Computed values

[r2SCAN+rVV10 and r2SCAN] digallium tritelluride (I4_1md, #109) (remark: signs depend on the cell's orientation): e15 = -0.08 C/m2, e31 = -0.09 C/m2, e33 = 0.01 C/m2
[DFT-r2SCAN] chalcopyrite beryllium silicon nitride (remark: signs depend on the cell's orientation): e14 = -0.11 C/m2, e36 = -0.08 C/m2
[r2SCAN+U and HSE06] GeV3O9 (Cc, #9) (remark: signs depend on the cell's orientation): e11 = -0.13 C/m2, e12 = 0.01 C/m2, e13 = -0.02 C/m2, e15 = -0.02 C/m2, e24 = 0.01 C/m2, e26 = 0.04 C/m2
[r2SCAN+U and HSE06] MgMnO(PO4) (Cc) (remark: signs depend on the cell's orientation): e11 = -0.56 C/m2, e12 = -0.18 C/m2, e13 = 0.04 C/m2, e15 = -0.04 C/m2, e24 = -0.29 C/m2, e26 = 0.10 C/m2
[r2SCAN+rVV10 and r2SCAN] AgAuAl2Te4 (I-4) (remark: signs depend on the cell's orientation): e14 = 0.18 C/m2, e15 = -0.02 C/m2, e31 = 0.02 C/m2, e36 = -0.02 C/m2
[r2SCAN+rVV10 and r2SCAN] potassium tetraselenoantimonate (R3c, #161) (remark: signs depend on the cell's orientation): e15 = -0.22 C/m2, e22 = -0.25 C/m2, e31 = -0.27 C/m2, e33 = 0.43 C/m2
[DFT-r2SCAN] Ca3(BH4)3(BO3) (Cmc21) (remark: signs depend on the cell's orientation): e15 = -0.14 C/m2, e24 = 0.15 C/m2, e31 = 0.07 C/m2, e32 = 0.14 C/m2, e33 = -0.06 C/m2
[DFT-r2SCAN] MoLu2O6 (I-42m, #121) (remark: signs depend on the cell's orientation): e14 = -0.31 C/m2, e36 = -0.15 C/m2
[DFT-r2SCAN] BaGeB2Se6 (P1, #1) (remark: signs depend on the cell's orientation): e11 = 0.13 C/m2, e12 = -0.08 C/m2, e13 = 0.12 C/m2, e14 = 0.08 C/m2, e15 = 0.08 C/m2, e16 = 0.26 C/m2
[DFT-r2SCAN] BaAg2F8 (I-4) (remark: signs depend on the cell's orientation): e14 = -0.18 C/m2, e15 = 0.00 C/m2, e31 = 0.01 C/m2, e36 = -0.28 C/m2
[r2SCAN+U and HSE06] Mn5Mg7O12 (P3m1, #156) (remark: signs depend on the cell's orientation): e15 = 0.00 C/m2, e22 = 0.00 C/m2, e31 = 0.00 C/m2, e33 = 0.00 C/m2
[DFT-r2SCAN] V2Zn4O9 (P2_1, #4) (remark: signs depend on the cell's orientation): e14 = -0.07 C/m2, e16 = 0.16 C/m2, e21 = 0.20 C/m2, e22 = 0.31 C/m2, e23 = 0.19 C/m2, e25 = -0.45 C/m2